## ordered K₀.₂₅Cs₀.₇₅Br₀.₂₅I₀.₂₅Cl₀.₅ (P4/mmm, tetragonal), under +1.5% shear between [001] and [100]
PBEsol results
theoretical band gap: 4.08 eV

## Nb₃CrN₄ (C2/m, monoclinic)
MACE-MPA-0 (machine-learned potential) results
remark: not the ground state
shear modulus (Hill average): 85.58 GPa
Young's modulus (Hill average): 231.3 GPa
Poisson's ratio (Hill average): 0.351
longitudinal speed of sound in a polycrystal: 6.999 km/s
transverse speed of sound in a polycrystal: 3.349 km/s
elastic Debye temperature: 511.7 K

## Nb3W2Mo2 (Fmm2)
PET-OMat-S (machine-learned potential) results
lowest optical phonon at the zone centre (negative if imaginary): 49.75 cm⁻¹

## LaTaO₂S₂ (R3̄m, rhombohedral)
PBEsol results
volume: 15.6 Å³/atom

## In₂GaAs₃ (P3m1, trigonal), at the lattice parameters of In₂GaP₃
r2SCAN results
theoretical band gap: 0.59 eV

## BaSr₂Hf₃O₉ (P4/mmm, tetragonal)
SevenNet-0 (machine-learned potential) results
volume: 14.4 Å³/atom

## rhombohedral BiAlO3 (R3c), -3% biaxial strain in the (0001) plane, other dimensions held
PBEsol results
remark: doubtful
energy relative to the unstrained cell: 29.32 meV/atom

## ordered K₀.₅Li₀.₅Te (P6₃/mmc, hexagonal), at p = 0.5 GPa
PBE results
volume: 34.7 Å³/atom

## Cs₄TiSe₄ (P4̄3m, cubic)
PET-OMAD-S (machine-learned potential) results
shear modulus (Hill average): 6.23 GPa
Young's modulus (Hill average): 16.09 GPa
elastic constant C11: 24.01 GPa
elastic constant C12: 7.20 GPa
elastic constant C44: 5.10 GPa

## PbSnSeTe (R3m, rhombohedral)
LDA+SOC results
theoretical smallest direct gap: 0.163 eV

## B₆N₅P (R3, rhombohedral), (0001)-plane biaxial strain: -2.4%
HSE06@PBE results
theoretical band gap: 4.50 eV

## ordered Ge₀.₁₈₇₅Si₀.₈₁₂₅ (Pm, monoclinic), +1.5% biaxial (001) strain at constant perpendicular cell length
Tersoff (force field) results
energy relative to the unstrained cell: 6.506 meV/atom
mean in-plane stress, positive in tension: 3.285 GPa

## Bi₄O₃Se₃, atomically thin sheet
PBE0@PBE results
electron affinity: 4.63 eV

## In3GaAlP5 (Imm2), +1.8% shear strain between [100] and [010]
LAK results
hole mass (harmonic mean over directions): 0.291 m_e

## zinc metastannate (ZnSnO₃) (C2/m, monoclinic), +3.6% [010] uniaxial strain
PBEsol results
longest distance from O to its first shell of neighbours: 2.238 Å
mean transverse strain: -1.124 %

## ScCu₂GaO₄ (P3̄m1, trigonal)
MACE-MPA-0 (machine-learned potential) results
volume: 12.4 Å³/atom

## MgZnGe2O6 (R3), on the lattice of MgZnSn2O6
HSE03 results
theoretical smallest direct gap: 2.985 eV

## GeSb₂SeTe₃, atomically thin sheet
PBEsol results
lattice constant a: 4.126 Å
mean distance to the nearest neighbour: 2.898 Å
height between the outermost atoms: 10.84 Å
shortest distance from Se to its first shell of neighbours: 2.645 Å
longest distance from Se to its first shell of neighbours: 2.645 Å

## ordered MgSnS₀.₅Te₁.₅ (Pmmm, orthorhombic), (001)-plane biaxial strain: +4.5%
PBEsol results
volume: 28.4 Å³/atom

## In₂GaAl₃P₆ (P4̄m2, tetragonal), (110)-plane biaxial strain: -3%
PBEsol results
lattice constant a: 3.958 Å
lattice constant c: 16.30 Å
density: 3.688 g/cm³
mean distance to the nearest neighbour: 2.377 Å
shortest distance from Ga to its first shell of neighbours: 2.364 Å
longest distance from Ga to its first shell of neighbours: 2.364 Å

## TiSiO4 (C2/m), +3% uniaxial strain along [010]
PBEsol results
theoretical smallest direct gap: 2.763 eV

## NbTiO₄ (P4/mmm, tetragonal)
LDA results
net moment: 0.15 μB/atom

## o-hafnium oxide (Pca2₁, orthorhombic), (001)-plane biaxial strain: -1%
PBE results
theoretical smallest direct gap: 4.547 eV
experiment: unstrained HfO2 (phase not stated): smallest direct gap = 5.9 eV

## In6Ga2Te3Se5 (Pm), +2% biaxial strain in the (001) plane, other dimensions held
r²SCAN+D3(BJ) results
mean distance to the nearest neighbour: 2.654 Å
shortest distance from Ga to its first shell of neighbours: 2.523 Å
longest distance from Ga to its first shell of neighbours: 2.683 Å